- Hf2Al in P-62m, on the lattice of Ti2Al: DFT-r2SCAN mean distance to the nearest neighbour 2.798 Å, mean distance from the Hf site to its 12 nearest neighbours 2.887 Å
- IrNiCuAl3 in P4mm: DFT-r2SCAN (remark: doubtful) resistivity times mean free path, ρλ (along c) 33.62 10⁻¹⁶ Ω m²
- Hf4GaSi in I422: MACE-MPA-0 (machine-learned potential) lowest optical phonon at the zone centre (negative if imaginary) 74.79 cm⁻¹
- Ni8Al3B in P422: DFT-HSE06 volume 11.1 Å³/atom
- SrPt2Zn3 in P6/mmm: r²SCAN+D3(BJ) volume 18.0 Å³/atom
- monoclinic Pt3Si: DFT-HSE06 density of states within about 0.4 eV of the Fermi level 0.196 states/eV per atom
- InGaAl3P5 in Imm2, -1% biaxial strain in the (001) plane: DFT-r2SCAN energy relative to the unstrained cell 1.787 meV/atom, mean in-plane stress, positive in tension -1.350 GPa
- InGa4As2N2Sb in Cm: optB88-vdW calculated band gap 0.00 eV